Calculated properties

At the perturbation theory (r2SCAN) level, CaPb4Se5 (R-3m) shows a clamped-ion permittivity ε_∞ used for AMSET transport calculations of 12.2.
According to perturbation theory (r2SCAN), AlScCO (R-3m, #166) (temperature: 300, bands: hse06, carriers: holes, doping: 19) has a clamped-ion permittivity ε_∞ used for AMSET transport calculations of 7.8.
At the perturbation theory (r2SCAN) level, copper antimony ditelluride (Pnma, #62) (temperature: 600, bands: hse06, carriers: electrons, doping: 19) shows a clamped-ion permittivity ε_∞ used for AMSET transport calculations of 20.1.
According to perturbation theory (r2SCAN), cinnabar mercury telluride (P3121, #152) (temperature: 300, bands: hse06, carriers: holes, doping: 19) has a clamped-ion permittivity ε_∞ used for AMSET transport calculations of 14.4.